Computed values

* In₂HgSeTe₃ (No. 1): PBEsol lowest optical phonon at the zone centre (negative if imaginary) 38.09 cm⁻¹